Q: What does MS0 give for SrAg2Se2 (I4/mmm)?
A: The directionally averaged hole effective mass (harmonic mean) is 0.472 m₀ and the median energy of optical excitations is 4.274 eV.

Q: What does DFT-r2SCAN give for RbK2ScCl6 (R-3) (remark: doubtful)?
A: The directionally averaged hole effective mass (harmonic mean) is 7.469 m₀.

Task: estimate the r²SCAN+D4 result for AlGaTe5 (I-4).
Answer: directionally averaged hole effective mass (harmonic mean) 0.455 m₀ and highest Γ-point phonon frequency of the simulation cell 328.1 cm^-1

Task: estimate the DFT (LDA) result for CaZn3SeTeS2 (Pmm2) (remark: doubtful).
Answer: directionally averaged hole effective mass (harmonic mean) 0.413 m₀

Task: estimate the DFT-r2SCAN result for Ga4AlPAs4 (R3m).
Answer: directionally averaged hole effective mass (harmonic mean) 0.176 m₀

Task: estimate the r²SCAN+D3(BJ) result for CdMgZn2Te4 (I-4).
Answer: directionally averaged hole effective mass (harmonic mean) 0.280 m₀

Q: What does DFT-PBEsol give for MgTiN2 (Pmmn)?
A: The directionally averaged hole effective mass (harmonic mean) is 0.467 m₀.

Q: What does DFT-PBEsol give for CsSiO6I (P312) (remark: doubtful)?
A: The directionally averaged hole effective mass (harmonic mean) is 2.605 m₀.

Q: What does DFT (LDA) give for Tl2CdZnF6 (P4/mmm) (remark: doubtful)?
A: The directionally averaged hole effective mass (harmonic mean) is 0.831 m₀.

Task: estimate the rVV10 result for TiIrZnAl (F-43m) (remark: doubtful: the gap is so narrow that the bands may be inverted).
Answer: directionally averaged hole effective mass (harmonic mean) 0.637 m₀

Task: estimate the vdW-DF-cx result for HgIn2SeTe3 (P1).
Answer: directionally averaged hole effective mass (harmonic mean) 0.130 m₀

Task: estimate the DFT (LDA) result for ScSbO4 (Cmmm).
Answer: directionally averaged hole effective mass (harmonic mean) 1.573 m₀, Hill shear modulus 99.05 GPa, modulus of elasticity (Hill average) 255.2 GPa, Voigt-Reuss-Hill Poisson ratio ν_VRH 0.288 and longitudinal wave speed cL in a polycrystal 7.722 km/s

Task: estimate the DFT (LDA) result for Mg4ZrSnO8 (P2/m).
Answer: directionally averaged hole effective mass (harmonic mean) 2.328 m₀

Q: What does DFT (LDA) give for RbLaSeTe (R3m)?
A: The directionally averaged hole effective mass (harmonic mean) is 0.520 m₀.

Q: What does DFT-r2SCAN give for Ga4PAsSb2 (Pmm2)?
A: The directionally averaged hole effective mass (harmonic mean) is 0.100 m₀.

Q: What does rev-vdW-DF2 give for GaAl2As2Sb (Cm)?
A: The directionally averaged hole effective mass (harmonic mean) is 0.138 m₀.